DFT-PBEsol gives Ca2MgP2O8 (space group R-3m, No. 166) (remark: doubtful) a hole mass (harmonic mean over directions) of 3.147 m_e.
DFT (LDA) predicts that an ultrathin sheet of ScAgP2S6 (space group P-31c, No. 163) (2-layer slab) (remark: doubtful: the k-points may have missed a band edge, or a crossing of bands) has a hole mass (harmonic mean over directions) of 1.551 m_e.
DFT-PBE gives ordered Mg0.5Zn0.5Se0.25Te0.75 (space group Pmm2, No. 25) a hole mass (harmonic mean over directions) of 0.550 m_e, a shear modulus (Hill average) of 17.04 GPa, a Young's modulus (Hill average) of 44.86 GPa and a highest zone-centre vibration of the computed cell of 276.6 cm⁻¹.
PW91 predicts that ordered Mg0.25Zn0.75Se (space group P-43m, No. 215) has a hole mass (harmonic mean over directions) of 0.279 m_e.
DFT-PBE gives YInAl2O6 (space group Imm2) (remark: doubtful) a hole mass (harmonic mean over directions) of 1.579 m_e.
GLLB-SC gives an ultrathin sheet of SnMgO2 (space group Aem2, No. 39) (1L nanosheet) a hole mass (harmonic mean over directions) of 1.291 m_e.
DFT-r2SCAN predicts that Cd2Ti3O8 (space group R-3m, No. 166) has a hole mass (harmonic mean over directions) of 1.973 m_e.
rSCAN gives a sheet of ZrSn2Se6 a hole mass (harmonic mean over directions) of 0.305 m_e.
DFT-PBE predicts that ordered Mg0.2Zn0.8Se0.2Te0.8 (space group Imm2, No. 44) has a hole mass (harmonic mean over directions) of 0.231 m_e, a shear modulus (Hill average) of 19.88 GPa and a Young's modulus (Hill average) of 51.70 GPa.
DFT-PBE predicts that YGaAl2O6 (space group R3, No. 146) has a hole mass (harmonic mean over directions) of 2.109 m_e, a shear modulus (Hill average) of 81.43 GPa, a Young's modulus (Hill average) of 211.6 GPa, a highest zone-centre vibration of the computed cell of 683.4 cm⁻¹, an energy of mixing from GaAlO3 and YAlO3 in the R32 structure of -13.74 meV/atom and a Poisson's ratio (Hill average) of 0.299.
SCAN gives ordered W0.5Mo0.5STe (space group Cm, No. 8) a hole mass (harmonic mean over directions) of 1.449 m_e.
BLYP+D3 gives CaCdZn2O4 (space group Amm2, No. 38) a hole mass (harmonic mean over directions) of 0.715 m_e, a shear modulus (Hill average) of 15.18 GPa, a Young's modulus (Hill average) of 43.29 GPa, a highest zone-centre vibration of the computed cell of 560.9 cm⁻¹, a Poisson's ratio (Hill average) of 0.426 and a longitudinal speed of sound in a polycrystal of 5.012 km/s.